Ba3Ge2B6O16 in P-1 / DFT-r2SCAN / root mean square displacement (RMSD) of Ba along the crystallographic a axis at 298 K 0.090 Å / rms displacement of Ba along the b axis at 298 K 0.086 Å / rms vibrational amplitude of barium in the c direction at 298 K 0.089 Å / root mean square displacement (RMSD) of Ge along the crystallographic a axis at 298 K 0.066 Å / rms displacement of Ge along the b axis at 298 K 0.077 Å / rms vibrational amplitude of germanium in the c direction at 298 K 0.065 Å
MgAlON in #29 / DFT-r2SCAN / root mean square displacement (RMSD) of O along the crystallographic a axis at 298 K 0.070 Å / rms displacement of O along the b axis at 298 K 0.064 Å / rms vibrational amplitude of oxygen in the c direction at 298 K 0.075 Å / root mean square displacement (RMSD) of N along the crystallographic a axis at 298 K 0.062 Å / rms displacement of N along the b axis at 298 K 0.068 Å / rms vibrational amplitude of nitrogen in the c direction at 298 K 0.062 Å
Sr3Sc(BO3)3 in #148 / DFT-r2SCAN / rms vibrational amplitude of strontium in the c direction at 298 K 0.083 Å / r.m.s. amplitude of thermal vibration of Sr transverse to the c-axis at T = 298 K 0.084 Å / rms vibrational amplitude of scandium in the c direction at 298 K 0.066 Å / r.m.s. amplitude of thermal vibration of Sc transverse to the c-axis at T = 298 K 0.071 Å / rms vibrational amplitude of boron in the c direction at 298 K 0.075 Å / r.m.s. amplitude of thermal vibration of B transverse to the c-axis at T = 298 K 0.077 Å
Na6ZnS4 in #186 / DFT-r2SCAN / rms vibrational amplitude of sodium in the c direction at 298 K 0.151 Å / r.m.s. amplitude of thermal vibration of Na transverse to the c-axis at T = 298 K 0.144 Å / rms vibrational amplitude of zinc in the c direction at 298 K 0.116 Å / r.m.s. amplitude of thermal vibration of Zn transverse to the c-axis at T = 298 K 0.108 Å / rms vibrational amplitude of sulfur in the c direction at 298 K 0.121 Å / r.m.s. amplitude of thermal vibration of S transverse to the c-axis at T = 298 K 0.116 Å
KNa2AuO2 in #58 / DFT-r2SCAN / root mean square displacement (RMSD) of Au along the crystallographic a axis at 298 K 0.098 Å / rms displacement of Au along the b axis at 298 K 0.115 Å / rms vibrational amplitude of gold in the c direction at 298 K 0.101 Å / root mean square displacement (RMSD) of O along the crystallographic a axis at 298 K 0.117 Å / rms displacement of O along the b axis at 298 K 0.130 Å / rms vibrational amplitude of oxygen in the c direction at 298 K 0.111 Å
Ca2BiO2(AsO4) in #36 / DFT-r2SCAN / root mean square displacement (RMSD) of As along the crystallographic a axis at 298 K 0.089 Å / rms displacement of As along the b axis at 298 K 0.082 Å / rms vibrational amplitude of arsenic in the c direction at 298 K 0.072 Å / root mean square displacement (RMSD) of O along the crystallographic a axis at 298 K 0.108 Å / rms displacement of O along the b axis at 298 K 0.112 Å / rms vibrational amplitude of oxygen in the c direction at 298 K 0.096 Å
Mg5VO6 in C2/m / r2SCAN+U / root mean square displacement (RMSD) of Mg along the crystallographic a axis at 298 K 0.063 Å / rms displacement of Mg along the b axis at 298 K 0.064 Å / rms vibrational amplitude of magnesium in the c direction at 298 K 0.064 Å / root mean square displacement (RMSD) of V along the crystallographic a axis at 298 K 0.054 Å / rms displacement of V along the b axis at 298 K 0.053 Å / rms vibrational amplitude of vanadium in the c direction at 298 K 0.054 Å
MgNi2O4 in #88 / r2SCAN+U / rms vibrational amplitude of magnesium in the c direction at 298 K 0.071 Å / r.m.s. amplitude of thermal vibration of Mg transverse to the c-axis at T = 298 K 0.072 Å / rms vibrational amplitude of nickel in the c direction at 298 K 0.057 Å / r.m.s. amplitude of thermal vibration of Ni transverse to the c-axis at T = 298 K 0.059 Å / rms vibrational amplitude of oxygen in the c direction at 298 K 0.071 Å / r.m.s. amplitude of thermal vibration of O transverse to the c-axis at T = 298 K 0.073 Å